Calculated properties

Rh2Si (space group Pnma), Co2Si-type structure, axes b < a < c, in shear on (010) along [100], other stresses relaxed by r2SCAN -> distance between the Rh-Rh neighbours that the load stretches most (at 14% shear strain) 3.090 Å, distance between the Rh-Rh neighbours that the load stretches most (at 15.8% shear strain) 3.156 Å, distance between the Rh-Rh neighbours that the load stretches most (at 17.5% shear strain) 3.215 Å
clean Ta(110) single-crystal surface, ordered monolayer of the carboxylic acid C12H25NO2 (R-COOH → RCOO* + ½ H2, R = 11-aminoundecyl), molecular coverage 5.21 nm⁻², 2 per periodic cell by r2SCAN+rVV10 on rev-vdW-DF2 geometries (remark: this kind of calculation missed its lab check; such changes were mostly too negative; a carboxylate has bent over, and binds through its carbon too) -> change in work function on coating -1.72 eV
Zn on Al's site near the interface of amorphous Al2O3 on amorphous InGaZnO4, 0.9 Å into the amorphous Al2O3 from interface 1, at a site bonded to 4 O by r2SCAN (remark: one site in one model; one charge is only metastable; the glass itself may hold the carrier; includes a wider rearrangement of the stack; involves a charge at which the stack's own anions bond to each other; not converged with the cell's size; the same calculation in HSE06 missed its lab check) -> transition level above valence band of amorphous InGaZnO4 (+1/0) 0.16 eV, transition level above valence band of amorphous InGaZnO4 (+1/-1) 0.22 eV
non-crystalline SiBCN with 8 atom % H (represented by Si₂₈B₂₄N₅₄C₈H₁₀), reaction B-C + CH3OH → B-OCH3 + H-C of one molecule with one B-C bond, single representative site, B-C length 1.6 Å, attacked B coordination 2 N + 1 C, leaving C coordination 2 B + 2 Si, angles at C of 92, 118 and 121 deg to the bond by rev-vdW-DF2 on r2SCAN+rVV10 geometries (remark: barely checked against measurements; the glass is a bond-switching model; other bonds change too; this glass's gap and easiest reactions may be those of defects; probably about 0.2 eV too low, to judge by coupled cluster on molecules; includes the molecule's move from another atom, where it may react more easily) -> activation barrier (from the molecule's lowest state beside the bond) 3.36 eV
GaP (F-43m) at 6.25% Cd occupancy of the Ga site (1.5×10²¹ Cd atoms per cm³), periodically repeated neutral dopants, lattice constants fixed at the undoped r2SCAN values, no SOC by HSE06 on r2SCAN geometries (remark: not checked against measurements) -> energy of the conduction valley at L relative to the band edge (undoped host) 0.238 eV, change on doping in the energy of the conduction valley at L relative to the band edge -0.035 eV, energy of the conduction valley at Γ relative to the band edge (undoped host) 0.505 eV, change on doping in the energy of the conduction valley at Γ relative to the band edge -0.007 eV
chlorine substituting for oxygen in amorphous indium gallium oxide with In:Ga = 1:1, E_F at the CBM, chemical potentials referenced to ½Cl₂ and ½O₂ by HISS (remark: a learned potential made the glass; not checked against measurements) -> standard deviation over sites of the formation energy (charge +1) 0.42 eV
clean (1-102)-oriented α-Al₂O₃ surface, C atom (bonded to 3 H and C) of intact adsorbed acetic acid, at a coverage of 0.82/nm² by r2SCAN ΔSCF on r2SCAN+rVV10 geometries (remark: not checked against measurements; at best metastable, as a reacted form is lower) -> core-level C 1s binding-energy shift (relative to C bonded to 3 H and C in gaseous AcOH) -1.08 eV, initial-state part of the C 1s shift (relative to C bonded to 3 H and C in gaseous AcOH) 0.01 eV, final-state (screening) part of the C 1s shift (relative to C bonded to 3 H and C in gaseous AcOH) -1.09 eV
amorphous In-Ga-O with In:Ga = 2:1, O atom (bonded to 3 In; 3.12 Å from the defect) at an O vacancy (charge +2; the missing O was bonded to 2 In and 1 Ga; nearest metals Ga at 2.6 Å, In at 2.6 Å, In at 2.8 Å, In at 3.2 Å and In at 3.4 Å) by HSE06 on r2SCAN geometries (remark: such values missed their lab check; a learned potential made the glass; includes a lasting rearrangement of the glass) -> quadrupole coupling C_Q of ¹⁷O 6.12 MHz
amorphous In-Ga oxide (In:Ga = 3:1), In atom (with a share of the trapped electrons; neighbours O at 2.17, 2.17, 2.25 and 2.33 Å; nearest metal In at 2.91 Å; 2.66 Å from the defect) at an O vacancy holding one H (charge -1; as H on metal; the missing O was bonded to 3 In and 1 Ga; nearest metals In at 1.9 Å, In at 2.0 Å, Ga at 2.1 Å, In at 2.7 Å and Ga at 3.7 Å) by LAK ΔSCF on r2SCAN geometries (remark: not checked against measurements; a learned potential made the glass; it may ionize in a larger cell; metals trap two of the electrons, and in HSE06 such forms are almost never as stable as charge +1; without the cell's charged background, about 0.2 eV higher per unit of positive charge) -> core-level In 3d binding-energy shift (relative to its element's mean in the defect-free film) -0.36 eV
reactant complex of the gas-phase reaction MoCp2 + B(OH)(OSiH3)2 → MoH(OB(OSiH3)2)Cp2, triplet; second reactant: a molecular model of boron's hydroxyl; surface modeled: silica by PBE0-D3(BJ)//ωB97X-D3(BJ) (remark: not checked against measurements) -> enthalpy at 298 K relative to the separated reactants -30.6 kJ/mol
rutile germanium dioxide, Sc replacing Ge, each chemical potential set to the energy per atom of the pure element by r2SCAN with HSE06 band edges (remark: not checked against measurements) -> formation energy with Fermi level in mid gap -3.42 eV, most stable charge with Fermi level in mid gap -1 e
gaseous Ge(OMe)4, name: tetramethoxygermane by binary-encounter-Bethe (BEB) theory on G0W0 levels//ωB97X-D3(BJ) (remark: not checked against measurements) -> total electron-impact ionization cross section at 12 eV 0.385 Å², total electron-impact ionization cross section at 15 eV 2.05 Å², total electron-impact ionization cross section at 20 eV 6.50 Å², total electron-impact ionization cross section at 30 eV 13.5 Å², total electron-impact ionization cross section at 50 eV 20.0 Å², total electron-impact ionization cross section at 70 eV 21.7 Å²